Simulation summary

| compound | symmetry | case | measured | method | remark | result |
|---|---|---|---|---|---|---|
| zirconium germanate (ZrGeO4) | Cmmm | - | - | PBEsol | - | harmonic average of the effective mass of holes over crystal directions 1.697 m0; polycrystalline shear modulus in the Voigt-Reuss-Hill approximation 107.0 GPa; Young's modulus (Voigt–Reuss–Hill average) 275.9 GPa; polycrystalline Poisson's ratio ν (Hill average) 0.289; isotropic aggregate VP 7.977 km s⁻¹ |
| TiSi2O6 | C2 | on the lattice of Si2GeO6 | - | WC | - | harmonic average of the effective mass of holes over crystal directions 2.021 m0 |
| SnSiO4 | C2/m | +2% biaxial strain in the (100) plane, other dimensions held | - | PBEsol | doubtful | harmonic average of the effective mass of holes over crystal directions 3.384 m0 |
| ordered CdS0.6Se0.4 | R3m | - | - | LDA | - | harmonic average of the effective mass of holes over crystal directions 0.238 m0 |
| InAl2GaO6 | Cm | - | - | PBE | doubtful | harmonic average of the effective mass of holes over crystal directions 3.617 m0 |
| BaLi2Se2 | I4/mmm | - | - | LDA | - | harmonic average of the effective mass of holes over crystal directions 0.510 m0; polycrystalline shear modulus in the Voigt-Reuss-Hill approximation 27.75 GPa; Young's modulus (Voigt–Reuss–Hill average) 68.98 GPa; elastic constant C11 96.42 GPa; elastic constant C12 13.83 GPa |
| Cs4HgP2 | R-3m | - | - | rev-vdW-DF2 | - | harmonic average of the effective mass of holes over crystal directions 1.150 m0 |
| Ga4Al2P3As3 | P3m1 | -0.5% uniaxial strain along [11-20] | - | PBEsol | - | harmonic average of the effective mass of holes over crystal directions 0.228 m0; ΔE vs. the undeformed cell 0.234 meV atom⁻¹; uniaxial stress (+ tensile, − compressive) -0.616 GPa |
| 27R-silicon carbide | - | (0001) in-plane biaxial strain of -1.2% | unstrained SiC (α, P63mc): hole mass 1 m_e (weighted average) | GFN1-xTB (tight binding) | - | harmonic average of the effective mass of holes over crystal directions 1.089 m0 |
| Bi2CaO6Sn | R-3 | (0001) in-plane biaxial strain of -1.5% | - | AM05 | doubtful | harmonic average of the effective mass of holes over crystal directions 5.138 m0 |
| MgCd4Zn3O8 | Pm | -2.4% uniaxial strain along [001] | - | PBEsol | doubtful: the gap is so narrow that the bands may be inverted | harmonic average of the effective mass of holes over crystal directions 0.235 m0 |
| rock salt lithium chloride | - | - | - | GLLB-SC | doubtful | harmonic average of the effective mass of holes over crystal directions 1.255 m0 |
| ordered Al0.5Ga0.5BN2 | Amm2 | [001] axis strained by +2%, remaining dimensions unchanged | - | LDA | - | harmonic average of the effective mass of holes over crystal directions 0.621 m0 |
| tetragonal SrSnO3 | I4/mcm | +1.5% biaxial strain in the (100) plane | - | r2SCAN | doubtful | harmonic average of the effective mass of holes over crystal directions 1.560 m0 |
| Bi2S3 | Pnma | on the lattice of Bi2Se3 | - | PBE | - | harmonic average of the effective mass of holes over crystal directions 1.093 m0 |
| AlIn5N6 | P31m | - | - | PBEsol | doubtful: the gap is so narrow that the bands may be inverted | harmonic average of the effective mass of holes over crystal directions 0.130 m0 |